Calculated properties

Formula & Space group & System & Functional & Ir isomer shift δ (vs. Ir metal) [mm/s] \\
\hline
AgIrCa₂ & P4/mmm, no. 123 & 193Ir Mössbauer spectrum & DFT-r2SCAN & 1.26 \\
Bi₃IrBa & Pmn2₁, no. 31 & 193Ir Mössbauer spectrum & r2SCAN+rVV10 & -0.67 \\
Ir₂Co & I4/mmm, no. 139 & 193Ir Mössbauer spectrum & DFT-r2SCAN & 0.36 \\
IrCr₃Nb₂ & P6₃/mmc, no. 194 & 193Ir Mössbauer spectrum & DFT-r2SCAN & 2.01 \\
Al₆IrRh₅ & Cmmm, no. 65 & 193Ir Mössbauer spectrum & DFT-r2SCAN & -0.42 \\
Ag₂PtIrBa₆ & R3, no. 146 & 193Ir Mössbauer spectrum & DFT-r2SCAN & 3.14 \\
CuIr₂Fe & C2/m, no. 12 & 193Ir Mössbauer spectrum & DFT-r2SCAN & 0.43 \\
Ga₄Zn₃IrLa₂ & P4̄m2, no. 115 & 193Ir Mössbauer spectrum & DFT-r2SCAN & 0.24 \\
Ir₃La₄ & I4̄3d, no. 220 & 193Ir Mössbauer spectrum & DFT-r2SCAN & 2.91 \\
CaZrTaIr2 & I-4m2 & 193Ir Mössbauer spectrum & DFT-r2SCAN & 2.81 \\
Sr2Ni3IrSn4 & P-4m2 & 193Ir Mössbauer spectrum & DFT-r2SCAN & -0.18 \\
IrNi & C2/m, no. 12 & 193Ir Mössbauer spectrum & DFT-r2SCAN & 0.65 \\
MgIrCu & Imma & 193Ir Mössbauer spectrum & DFT-r2SCAN & 0.91 \\
IrYbSi & Pnma, no. 62 & 193Ir Mössbauer spectrum & DFT-r2SCAN & 0.52 \\
SrIrPtGa2 & P4/nmm & 193Ir Mössbauer spectrum & DFT-r2SCAN & -0.23 \\
YHfIrO6 & P-31c & 193Ir Mössbauer spectrum & DFT-r2SCAN & -0.20 \\